Computed values

compound & symmetry & case & functional & result \\
\hline
monoclinic HfO$_{2}$ & P2$_{1}$/c, no. 14 & interstitial Fe, charge +2, spin 2, about Ci symmetry, nucleus: O with 4 Hf at 2.17 to 2.24 Å, 3.09 Å from the atom with the most spin, mean of 2 alike & PBEsol on HSE06 geometries & isotropic ¹⁷O HFCC -0.16 MHz; ¹⁷O axial hyperfine parameter b with A∥ = a + 2b -0.52 MHz; e²qQ/h for ¹⁷O -0.61 MHz; atomic spin population (Voronoi partitioning) 0.004 electrons \\
alpha-quartz SiO$_{2}$ & P3$_{2}$21, no. 154 & Si-site Nb, charge -1, spin 1, about C2 symmetry, nucleus: O with 1 Si at 1.58 Å and 1 Nb at 1.97 Å, 1.97 Å from the atom with the most spin, mean of 2 alike & hybrid DFT (HSE06) & isotropic ¹⁷O HFCC 3.50 MHz; ¹⁷O axial hyperfine parameter b with A∥ = a + 2b -1.89 MHz; e²qQ/h for ¹⁷O -2.70 MHz; asymmetry parameter of the electric-field-gradient (EFG) tensor 0.45; atomic spin population (Voronoi partitioning) 0.081 electrons; s contribution to the site's PAW-sphere spin magnetisation -0.001 electrons \\